Crystal; Space group; Case; experimental value; Functional; Computed smallest direct gap [eV]
Ag₂ZnSiS₄; #7; -; optical gap = 3.28 eV; HISS; 3.689
Cs₅CuO₂Te; #123; external pressure of 1 GPa; -; LDA+U; 0.973
ScAlCO; P63mc; +1.6% uniaxial strain along [1-100], other dimensions held; -; HSE06; 3.385
Cs2CaCd2S4; C2/m; -; -; B1WC; 2.943
CuAu-type CuGaSe₂; -; -; CuGaSe2 (chalcopyrite, I-42d): band gap = 1.63 eV (298 K, one of two listed values); HSE06; 0.968
Cs₂HgPo₂; #12; +1% uniaxial deformation along [001]; -; B1WC; 1.932
PbSbNO2; Ima2; -; -; revPBE0; 1.994
GeS₂; #152; (0001) in-plane biaxial strain of +0.75%; -; mBJ; 2.773